First-principles data

At the DD-RSH-CAM level, carbon replacing selenium in alpha-germanium selenide (space group Pnma, No. 62) (remark: may be too deep; a charge may not be stable; a less sure level) shows a transition level above valence band (0/-1) of 0.14 eV and a transition level below conduction band (0/-1) of 1.16 eV.
At the r²SCAN level, a copper interstitial in α-quartz silica (space group P3_221, No. 154) (net spin moment: 1 μB for charge +2, 0 μB for charge +1, metastable defect configuration for charge +1) (remark: this method missed its lab check) shows a transition level above valence band (+2/+1) of 0.59 eV and a transition level below conduction band (+2/+1) of 6.01 eV.
At the HSE06 level, sulfur replacing oxygen in InGaZnO4 (IGZO) (space group P2/m, No. 10) (cation-ordered model, O sublattice site surrounded by 1 Ga + 3 In at 2.15 Å on average, spin moment 0 μB at charge +6 and 1 μB at charge +5, higher-energy local minimum at charge +6) (remark: it has rearranged away from the named sites; the same atoms are lower as another defect; one charge is never the lowest (negative U); an unsure charge correction) shows a transition level above valence band (+6/+5) of 1.31 eV and a transition level below conduction band (+6/+5) of 1.71 eV.
According to r2SCAN+rVV10+SOC, interstitial vanadium inside the layer in free-standing monolayer 2H-MoTe2 (remark: such values missed their lab check) has a transition level above valence band (+1/0) of 0.44 eV, a transition level below conduction band (+1/0) of 0.59 eV, a transition level relative to the vacuum level (+1/0) of -4.50 eV, a transition level above valence band (0/-1) of 1.19 eV, a transition level below conduction band (0/-1) of -0.16 eV and a transition level relative to the vacuum level (0/-1) of -3.75 eV.
At the HSE06 level, vanadium replacing aluminum in alpha-alumina (remark: less sure for a partly filled d or f shell; the host's gap may be too narrow; this method missed its lab check) shows a transition level above valence band (+2/+1) of 1.36 eV, a transition level below conduction band (+2/+1) of 6.75 eV, a transition level above valence band (+1/0) of 2.67 eV, a transition level below conduction band (+1/0) of 5.44 eV, a transition level above valence band (0/-1) of 5.09 eV and a transition level below conduction band (0/-1) of 3.02 eV.
At the r2SCAN+rVV10 on r2SCAN geometries level, an interstitial metal atom, Ir, in organosilicate low-k dielectric (SiCOH) with [CH3]/[Si] = 2/3 (lowest-energy site per supercell, averaged over supercells) (remark: not checked against measurements; the glass is a bond-switching model; inside a band) shows a transition level above valence band (+2/+1) of -0.44 eV.
At the r²SCAN level, tungsten replacing aluminum in 2H-aluminum nitride (lowest-energy structure taken separately for each charge) (remark: not checked against measurements) shows a transition level above valence band (+3/+2) of 1.17 eV, a pressure coefficient of the transition level's height above the valence band (+3/+2) of -10 meV/GPa and a pressure coefficient of the transition level's depth below the conduction band (+3/+2) of 52 meV/GPa.
At the r2SCAN with HSE06 band edges level, Pd on Hf's site in HfO2 (space group Pca21) (remark: less sure for a partly filled d or f shell; a charge may not be stable; the carriers may be the host's own; the host's gap may be too narrow) shows a transition level above valence band (+2/+1) of 0.17 eV and a transition level below conduction band (+2/+1) of 5.91 eV.
According to r²SCAN, the vacancy–vacancy complex (V_Hf–V_O) in ordered Hf0.5Zr0.5O2 (space group Pc, No. 7) (ordered alloy, ground-state structure in each charge state) (remark: not checked against measurements) has a transition level above valence band (-2/-3) of 4.13 eV, a pressure coefficient of the transition level's height above the valence band (-2/-3) of 8 meV/GPa and a pressure coefficient of the transition level's depth below the conduction band (-2/-3) of 5 meV/GPa.
At the r2SCAN+rVV10 with HSE06 band edges level, a zinc interstitial in rhombohedral germanium telluride (remark: a lower state may be missing; spin-orbit coupling matters here, and is left out; this method missed its lab check) shows a transition level above valence band (+2/0) of 0.43 eV and a transition level below conduction band (+2/0) of 0.29 eV.
At the HISS level, arsenic on the gallium site in ZB gallium arsenide (total magnetization (μB): 1 for q = +1, 0 for q = 0) (remark: this level is far from its measurements; this method missed its lab check) shows a transition level above valence band (+1/0) of 1.05 eV and a transition level below conduction band (+1/0) of 0.66 eV.
At the r2SCAN with HSE06 band edges level, tungsten replacing lead in ordered PbZr0.5Ti0.5O3 (space group R3m, No. 160) (at the 3a Wyckoff position with 9 O nearest neighbours, average distance 2.77 Å) (remark: spin-orbit coupling matters here, and is left out; less sure for a partly filled d or f shell; the host's gap is unsure) shows a transition level above valence band (+2/0) of 2.86 eV, a transition level below conduction band (+2/0) of 1.02 eV, a transition level above valence band (0/-2) of 3.13 eV and a transition level below conduction band (0/-2) of 0.75 eV.
According to r2SCAN+rVV10+SOC, Ta substituting for Hf in free-standing monolayer 1T-HfS2 (remark: depends on the cell's size; such values missed their lab check) has a transition level above valence band (-1/-2) of 2.01 eV, a transition level below conduction band (-1/-2) of -0.45 eV and a transition level relative to the vacuum level (-1/-2) of -4.63 eV.
At the r2SCAN with HSE06 band edges level, hafnium replacing beryllium in wurtzite beryllium oxide (remark: spin-orbit coupling matters here, and is left out; less sure for a partly filled d or f shell; an unsure finite-size correction; the host's gap may be too narrow) shows a transition level above valence band (+2/+1) of 5.84 eV, a transition level below conduction band (+2/+1) of 3.72 eV, a transition level above valence band (-1/-3) of 8.46 eV, a transition level below conduction band (-1/-3) of 1.11 eV, a transition level above valence band (-3/-4) of 8.73 eV and a transition level below conduction band (-3/-4) of 0.83 eV.
At the HSE06 + a hydrogenic model with r2SCAN's band mass level, a sodium interstitial in α-antimony telluride (remark: an unsure finite-size correction; a lower state may be missing; spin-orbit coupling matters here, and is left out; this method missed its lab check) shows a transition level above valence band (+1/0) of 0.43 eV and a transition level below conduction band (+1/0) of 0.00 eV.
At the r2SCAN+rVV10 with HSE06 band edges level, bismuth replacing indium in zinc-blende indium phosphide (space group F-43m, No. 216) (remark: spin-orbit coupling matters here, and is left out) shows a transition level above valence band (+1/0) of 0.76 eV and a transition level below conduction band (+1/0) of 0.65 eV.